Calculated properties

Within r2SCAN on HSE06 geometries, sodium on the gallium site in GaN (charge +1, spin 3/2, about C3v symmetry, nucleus: Ga with 4 N at 1.94 to 2.01 Å, 4.95 Å from the atom with the most spin) (remark: the isotropic part lacks core polarization; in a test radical the isotropic part was over 25% off the all-electron value) is found to have an A_iso(⁶⁹Ga) of -3.66 MHz and a dipolar hyperfine coupling T(⁶⁹Ga) (A∥ = A_iso + 2T) of 0.02 MHz.